formula	space group	functional	remark	result	experiment
cubic Al3Ti	-	DFT-PBEsol	-	density of states within about 0.2 eV of the Fermi level 0.582 states/eV per atom; shear modulus (Hill average) 74.72 GPa; Young's modulus (Hill average) 183.4 GPa; elastic constant C11 196.7 GPa; elastic constant C12 69.83 GPa; elastic constant C44 83.36 GPa	Al3Ti (tI8, I4/mmm): shear modulus 93 GPa (polycrystal, average of single-crystal constants), Young's modulus 215.7 GPa (polycrystal, average of single-crystal constants)
Na2TaNbO6 (sodium tantalum niobium oxide)	Pmm2, no. 25	DFT-r2SCAN	doubtful: it includes the strain energy of another functional's geometry	energy of formation -2.8 eV/atom	-